Within RPBE//rev-vdW-DF2, detachment of C6H6 from surface-bound Ru(C6H6), with both C6H6 and Ru staying adsorbed, on Ru(10-11) (remark: an earlier saddle may be higher) is found to have an activation energy (E_a) relative to the adsorbed reactant state of 0.16 eV.
Within rev-vdW-DF2, the reaction Ir(cyclo[CCH2CH2CHCHCH2CH2CH])(MeCp)* → Ir(MeCp)* + cyclo[CCH2CH2CHCHCH2CH2CH]* on Ir(111) precovered with 5.0 O per nm² (1.61 nm² cell) (remark: this method missed its lab check on clean surfaces' barriers; only an estimate, as no saddle converged) is found to have an activation energy (E_a) relative to the adsorbed reactant state of 2.07 eV and a reverse barrier referenced to the products adsorbed separately of 2.33 eV.
Within r2SCAN+rVV10//rev-vdW-DF2, conversion of the ring species cyclo[CH2CH2CHCHCH2CHCHCH]* to cyclo[CCH2CH2CHCHCH2CHCH]* with release of H* onto Rh(211) (remark: the same calculation in rev-vdW-DF2 missed its lab check; the slab's lower magnetic state isn't used) is found to have an activation energy (E_a) relative to the adsorbed reactant state of 0.34 eV.
Within rev-vdW-DF2, CH2C(CH)N* → CHC(CH)N* + H* on Mo(111) (remark: this method missed its lab check) is found to have an activation energy (E_a) relative to the adsorbed reactant state of 0.84 eV.